PBEsol predicts that Sr(Sc) in double perovskite Ba2ScNbO6 (1 in 4) has a ΔE_sub of 5.83 eV.
SevenNet-0 (machine-learned potential) predicts that neutral V(Ga) (site 2 of 3) in trigonal ordered In0.25Ga0.75N (space group P3m1, trigonal) (32-atom cell, from the pure elements) has a defect formation energy of 6.92 eV.
PBEsol predicts that the (010) surface of RuCuBC (space group Amm2) (5.3 Å film) has a mean NN distance of 1.863 Å, a slab thickness d between the centres of the outermost atoms of 3.579 Å and a shortest interatomic distance of 1.529 Å.
LDA gives a rhombohedral ordered Ga0.5Al0.5N(11-20) slab (space group R3m, rhombohedral) (6.3 Å film) an electron affinity χ of 4.02 eV.
WC gives tetragonal ordered PbHf0.5Ti0.5O3 (space group P4/mmm, tetragonal) (remark: doubtful: it includes the strain energy of another functional's geometry) a heat of formation of -2.55 eV atom⁻¹.
r2SCAN predicts that 2H-Si0.5Ge0.5 has a calculated band-gap energy of 0.66 eV. Measurements on Si0.5Ge0.5 (alloy, amorphous) find an optical gap of 1.45 eV (film, hydrogenated a-Si,Ge:H, about 50 at.% Ge, glow discharge, Tauc plot).
PBE gives a rhombohedral PtCoO2(11-20) slab (space group R-3m, rhombohedral) (4.2 Å film) (remark: doubtful: it includes the strain energy of another functional's geometry) a surface energy σ of 1.65 J/m².
r2SCAN gives a neutral Ga-on-N antisite in wurtzite GaN (space group P63mc) (under +0.75% of biaxial strain in the (0001) plane, 36-atom cell, N-rich) (remark: doubtful: the cell isn't fully relaxed) a defect formation energy of 8.25 eV.